Computed values

1. an extra Ca atom in amorphous ZrO2, charge +2, mean over cells' lowest sites: DFT-r2SCAN (remark: this method missed its lab check; a learned potential made the glass) distance from Ca to its nearest atom 2.20 Å